DFT results

Within r2SCAN+rVV10, the ligand transfer F* + SiBr4 → Br* + SiFBr3, which hands Br to a top Hf atom (originally bonded to 5 F and 1 O) on amorphous-phase HfO2, θ(F) = 6.7 nm⁻² (1.19 nm^2 surface supercell) (remark: one patch of a glass that a learned potential made; the surface is metastable, as it has a lower form) is found to have a length of the new Br-Hf bond in the product of 2.51 Å.